Calculated properties

compound; symmetry; functional; result
Cr4GaAuS8; F-43m; r²SCAN shifted to the HSE06 gap; "static refractive index n(0) 3.07; high-frequency dielectric constant ε∞ 9.44; index of refraction n for 589 nm light 3.92; direct absorption edge (α = 1 μm⁻¹) 1.64 eV; computed absorption onset energy minus bandgap 0.09 eV; direct absorption edge (α = 10 μm⁻¹) 2.25 eV"
C15H17NO; P2_1; r²SCAN+rVV10 shifted to the HSE06 gap; "static refractive index n(0) 1.70; high-frequency dielectric constant ε∞ 2.89; index of refraction n for 589 nm light 1.73; optical anisotropy Δn in the long-wavelength limit 0.120; birefringence value (Δn) at λ = 589 nm 0.135; constringence 33"